Calculated properties

| crystal | functional | reaction entropy at 298 K and 1 bar [J/(mol K)] | zero-point contribution to the reaction enthalpy [kJ/mol] |
|---|---|---|---|
| insertion reaction SiH2I2 + GeH2 → GeH2ISiH2I in the gas phase | ωB97X-D3(BJ) | -152.7 | 13.5 |
| gas-phase protolysis TaH3Cp2 + CH3CH2OH → TaH2(CH3CH2O)Cp2 + H2 | ωB97X-D3(BJ) | -45.0 | -18.4 |